Simulation summary

strained cells' levels (r²SCAN, without spin-orbit coupling) predicts that PbCu2O2 (C2/c) has an electrons' deformation potential of 1.9 eV.
strained cells' levels (r²SCAN, without spin-orbit coupling) predicts that BeIn2O4 (Pnma) has an electrons' deformation potential of 5.5 eV.
strained cells' levels (r²SCAN, without spin-orbit coupling) predicts that In2MoO6 (P42/mnm) has an electrons' deformation potential of 1.8 eV.
strained cells' levels (r²SCAN, without spin-orbit coupling) predicts that Pb3CdSe4 (R-3m) (temperature: 600, bands: hse06, carriers: electrons, doping: 19) has an electrons' deformation potential of 2.5 eV.